baddeleyite (zirconium oxide), N–N complex (N$_{\mathrm{O}}$–N$_{\mathrm{O}}$), charge +3, spin 1/2, on the O site with 3 Zr at a mean 2.09 Å and the O site with 3 Zr at a mean 2.09 Å, about C1 symmetry, nucleus: Zr with 6 O at 2.04 to 2.26 Å and 1 N at 2.49 Å, 2.49 Å from the atom with the most spin | r²SCAN on HSE06 geometries (remark: the isotropic part lacks core polarization; in a test radical the isotropic part was over 25% off the all-electron value) | Zr-91 spin-dipolar hyperfine constant A$_{dip}$ (A∥ = A$_{iso}$ + 2A_dip): -3.07 MHz
ordered Hf$_{0.5}$Zr$_{0.5}$O$_{2}$ (Pc), Al–Y complex (Al$_{\mathrm{Hf}}$–Y$_{\mathrm{Hf}}$), polar orthorhombic phase, Hf and Zr in alternate (001) planes, charge -1, spin 1/2, about C1 symmetry, nucleus: Zr with 7 O at 2.06 to 2.33 Å, 3.62 Å from the atom with the most spin | HSE06 hybrid DFT (remark: this charge is never the stable one; the isotropic part lacks core polarization) | Zr-91 spin-dipolar hyperfine constant A$_{dip}$ (A∥ = A$_{iso}$ + 2A_dip): -0.44 MHz